Calculated properties

crystal & system & functional & remark & mean adsorption energy per N atom (N taken from gaseous NH3 minus 3/2 H2, negative if exothermic) [eV] \\
\hline
layer of atomic N on the Rh(111) surface & N coverage of 10.6 atoms/nm² & BEEF-vdW on rescaled rev-vdW-DF2 geometries & the same calculation in rev-vdW-DF2 missed its lab check on pure metals; metastable, as a structure with two adatoms bonded lies lower & 1.26 \\
layer of atomic N on the Al/Sc-terminated Al3Sc(111) surface & N coverage of 4.6 atoms/nm² & rev-vdW-DF2 & this method missed its lab check on pure metals & -0.68 \\